Computed values

Compound  Symmetry  Functional  Remark  Result
Cu₃PbLi₄F₁₂  Im3̄  DFT-r2SCAN  -  energy of formation -2.50 eV/atom
Ba4Mg6F19  I23  DFT-r2SCAN  -  permittivity at 633 nm (ε1) 1.4; permittivity at 633 nm (ε2) 0.68
Sr2FeAl3O8  P21  r2SCAN+U  -  bulk over shear modulus 1.81; longitudinal sound speed 6.00 km/s; transverse sound speed 3.39 km/s; mean sound speed 3.77 km/s; Debye temperature 465 K; minimum lattice thermal conductivity 1.2 W/(m K)
RhMg₂Li₃O₆  C2/m  DFT-r2SCAN  -  energy above hull 12 meV/atom; cohesive energy 4.61 eV/atom; density 4.10 g/cm³
CrBi₃O₇  C222₁  r2SCAN+U  -  net moment 0.00 μB/atom
Mg₁₅La  P6̄m2  DFT-r2SCAN  -  plasma frequency 3.60 eV; rms Fermi velocity 5.02 ×10⁵ m/s; resistivity times mean free path 22.1 ×10⁻¹⁶ Ω m²; lowest plasma frequency 2.38 eV; highest plasma frequency 4.07 eV; resistivity times mean free path along best axis 18.2 ×10⁻¹⁶ Ω m²
UOBr3  P42/mnm  DFT-HSE06  -  theoretical least direct gap 2.56 eV
Cr₂BiCsO₈  C2/m  DFT-r2SCAN  -  hole mass (along a) 2.2 m_e; hole mass (along b) 3.4 m_e
Sn₄RhNiCa₂  Amm2  DFT-r2SCAN  -  permittivity at 633 nm (ε1) 1.6; permittivity at 633 nm (ε2) 15
RhLa₆P₂S₃  C2/m  r2SCAN+rVV10  -  mean Bader basin volume (La) 22.4 Å³; mean Bader basin volume (Rh) 31.3 Å³; mean Bader basin volume (P) 31.2 Å³; mean Bader basin volume (S) 29.3 Å³
Pt₂Fe₃  P4/mmm  DFT-r2SCAN  -  interband ε2 (0.5 eV) 31; interband ε2 (0.75 eV) 33; interband ε2 (1 eV) 21; interband ε2 (1.25 eV) 21; interband ε2 (1.5 eV) 23; interband ε2 (2 eV) 27
CdTl₂Rb₂F₆  C2/m  DFT-r2SCAN  -  field gradient Vzz (Cd) 5.55 ×10²¹ V/m²; field gradient's asymmetry (Cd) 0.49
RhHoGe₂  Immm  DFT-r2SCAN  -  mean interband ε2 from 800 to 2500 nm 26
SnScBa₂O₆  Fm3̄m  DFT-r2SCAN  -  states at Fermi level with spin-orbit coupling 0.54 per eV per atom
CuLa₂Ge₆  Amm2  DFT-r2SCAN  -  absorption of a small sphere in water (400 to 700 nm) 15 μm²/μm³; absorption of a small sphere in water (700 to 1350 nm) 3.9 μm²/μm³
Rb₃BrCl₂  Immm  r2SCAN+rVV10  -  theoretical least direct gap 5.13 eV
Mn2Si4O11  P-1  r2SCAN+U  -  elastic constant (C11) 208 GPa; elastic constant (C12) 56.1 GPa; elastic constant (C13) 44.4 GPa; elastic constant (C22) 138 GPa; elastic constant (C23) 37.7 GPa; elastic constant (C33) 214 GPa
Cs2RbMgBr5  Immm  r2SCAN+rVV10  -  distance to the next valence band 0.04 eV
Ni₃MnGe₂  P6₃/mmc  DFT-r2SCAN  -  nearest neighbours (Ni–Ge) 2.33 Å; nearest neighbours (Mn–Ni) 2.66 Å
ordered Hf₀.₉₃₇₅Zr₀.₀₆₂₅  P6̄m2  DFT-r2SCAN  -  interband ε2 (3 eV) 18; interband ε2 (5 eV) 6.4
GaIrCu₂  F4̄3m  DFT-r2SCAN  -  mean Bader charge (Cu) 0.18 e; mean Bader charge (Ir) -0.99 e; mean Bader charge (Ga) 0.63 e
NbCu₃Te₃Se  R3m  r2SCAN+rVV10  -  gap slope with pressure -33.1 meV/GPa; theoretical gap slope with log volume 1.29 eV; theoretical least direct gap slope with log volume 1.58 eV; hydrostatic bulk modulus 38.9 GPa
AuBiO₂  R3̄m  DFT-r2SCAN  -  electron density of states mass 0.45 m_e; effective density of conduction states at 300 K 7.6e+18 per cm³; distance to the next conduction band 3.21 eV; hole mass 1.2 m_e; hole density of states mass 5.6 m_e; effective density of valence states at 300 K 3.3e+20 per cm³
In₄CsBr₅  I4/mmm  r2SCAN+rVV10  -  electron density of states mass 1.6 m_e; effective density of conduction states at 300 K 4.9e+19 per cm³; distance to the next conduction band 0.00 eV; hole mass 0.62 m_e; hole density of states mass 1.5 m_e; effective density of valence states at 300 K 4.6e+19 per cm³
AgSrGe  Imm2  DFT-r2SCAN  -  energy of formation -0.50 eV/atom
Mo₃WVNb  P2₁/m  DFT-r2SCAN  -  nearest neighbours (Mo–Mo) 2.65 Å; nearest neighbours (V–Mo) 2.67 Å; nearest neighbours (W–W) 2.70 Å; nearest neighbours (Nb–W) 2.74 Å
YMo2  Fd-3m  DFT-r2SCAN  metallic, and in good metals electrons carry most of the heat  bulk over shear modulus 3.29; longitudinal sound speed 5.13 km/s; transverse sound speed 2.38 km/s; mean sound speed 2.68 km/s; Debye temperature 296 K; minimum lattice thermal conductivity 0.75 W/(m K)
yttrium orthoscandate  R3̄  DFT-r2SCAN  -  mean electron mass 1.70 m_e
MnCuBr₄  P2  DFT-HSE06  -  theoretical band gap 0.96 eV
PtMoTi₃  Cmcm  DFT-r2SCAN  -  unscreened plasma energy of free electrons 3.24 eV; least unscreened plasma energy over polarisations 1.78 eV; lowest plasmon 14.01 eV; sunlight absorbed by an opaque piece 37 %; daylight through a 10 nm film 12 %; width of hyperbolic range 0.00 eV
Rh2NiGa  P4/mmm  DFT-r2SCAN  -  states at the Fermi level per eV per atom of its element (Rh 4d) 0.41; states at the Fermi level per eV per atom of its element (Ni 3d) 0.93; states at the Fermi level per eV per atom of its element (Ga 4s) 0.039; states at the Fermi level per eV per atom of its element (Ga 4p) 0.073
Co₂Er₅Te₂  Cmcm  DFT-r2SCAN  -  density 9.28 g/cm³